DFT results

PET-OMat-S (machine-learned potential) run on Pb2BiTaO6 (Amm2, orthorhombic), ε_biax = -2.25% in the (001) plane, all other strains zero finished: E_strained − E_unstrained = 10.46 meV/atom, half-trace of the in-plane stress tensor (compression negative) = -4.371 GPa
PBEsol run on TiNiGe (Pnma, orthorhombic), biaxially strained by -1.2% in the (010) plane finished: E_strained − E_unstrained = 3.974 meV/atom, half-trace of the in-plane stress tensor (compression negative) = -3.450 GPa
PET-OMat-S+D3(BJ) (machine-learned potential) run on ordered Hg0.5Zn0.5S (P3m1, trigonal), biaxially strained by -1.2% in the (0001) plane finished: E_strained − E_unstrained = 2.169 meV/atom, half-trace of the in-plane stress tensor (compression negative) = -1.334 GPa
EAM (force field) run on hcp Al, +4.5% [1-100]/[11-20] shear strain finished: E_strained − E_unstrained = 3.341 meV/atom, shear stress = 1.436 GPa
SevenNet-l3i5 (machine-learned potential) run on sphalerite (ZnS), uniaxially strained by -2.4% along [110] finished: E_strained − E_unstrained = 3.072 meV/atom, σ_uniaxial (tensile > 0) = -2.027 GPa
MACE-MPA-0+D3(BJ) (machine-learned potential) run on LaLuAl2O6 (R32, rhombohedral), +2% axial strain along [0001] at fixed cross-section finished: E_strained − E_unstrained = 4.758 meV/atom, σ_uniaxial (tensile > 0) = 7.147 GPa
MACE-MPA-0 (machine-learned potential) run on ordered VSe1.5Te0.5, nanosheet, strained +2.4% along both in-plane axes finished: E_strained − E_unstrained = 10.01 meV/atom, average in-plane stress (tensile positive) = 1.977 N/m
PET-OMAD-S (machine-learned potential) run on ordered Sn0.2Ge0.8Se0.2Te0.8 (Cm, monoclinic), biaxially strained by +1% in the (010) plane finished: E_strained − E_unstrained = 1.202 meV/atom, half-trace of the in-plane stress tensor (compression negative) = 0.711 GPa